r2SCAN meta-GGA run on sodium manganese selenide (NaMnSe2) (P3m1, #156) finished: density = 3.92 g/cm³, energy above competing phases = 179 meV/atom, cohesive energy = 3.17 eV/atom, states at Fermi level = 0.37 per eV per atom